{"compound": "chalcopyrite magnesium germanium phosphide", "method": "r²SCAN+SOC", "ratio of electrical conductivity to relaxation time at 900 K without doping [×10¹⁸ per Ω m s]": 0.00019}
{"compound": "tetragonal MgHgSi2As4", "space_group": "I-4", "method": "r²SCAN+SOC", "remark": "The undoped crystal's own electrons and holes change the coefficient by 10 μV/K or more up to 10¹⁸ per cm³ at 900 K, and the second set's often at heavier doping and lower temperature too. Those values hang on the gap, and on giving electrons and holes the same relaxation time. r2SCAN usually makes a gap too narrow. HSE06 gives these bands a gap of 1.46 eV", "ratio of electrical conductivity to relaxation time at 600 K without doping [×10¹⁸ per Ω m s]": 9.8e-05, "ratio of electrical conductivity to relaxation time at 900 K without doping [×10¹⁸ per Ω m s]": 0.0081}
{"compound": "Ca3Ni7B2", "space_group": "R-3m", "method": "r²SCAN+SOC", "remark": "The undoped crystal's own electrons and holes change the coefficient by 10 μV/K or more up to 10²¹ per cm³ at 300 K, up to 10²¹ at 600 K and up to 10²¹ at 900 K, and the second set's often at heavier doping and lower temperature too. Those values, of which some even have their sign reversed, hang on the overlap, and on giving electrons and holes the same relaxation time. r2SCAN can close a real gap. HSE06 gives these bands no gap", "ratio of electrical conductivity to relaxation time at 300 K without doping [×10¹⁸ per Ω m s]": 99, "ratio of electrical conductivity to relaxation time at 600 K without doping [×10¹⁸ per Ω m s]": 110, "ratio of electrical conductivity to relaxation time at 900 K without doping [×10¹⁸ per Ω m s]": 120}
{"compound": "tetragonal thorium oxyselenide (ThOSe)", "space_group": "P4/nmm", "method": "r²SCAN+SOC", "remark": "The undoped crystal's own electrons and holes change the coefficient by 10 μV/K or more up to 10¹⁸ per cm³ at 900 K, and the second set's often at heavier doping and lower temperature too. Those values hang on the gap, and on giving electrons and holes the same relaxation time. r2SCAN usually makes a gap too narrow. HSE06 gives these bands a gap of 1.36 eV", "intrinsic a-axis conductivity normalised by the relaxation time τ at 600 K [×10¹⁸ per Ω m s]": 0.00018, "intrinsic a-axis conductivity normalised by the relaxation time τ at 900 K [×10¹⁸ per Ω m s]": 0.0094, "intrinsic electrical conductivity in the c direction divided by the relaxation time at 600 K [×10¹⁸ per Ω m s]": 8.1e-05, "intrinsic electrical conductivity in the c direction divided by the relaxation time at 900 K [×10¹⁸ per Ω m s]": 0.0044}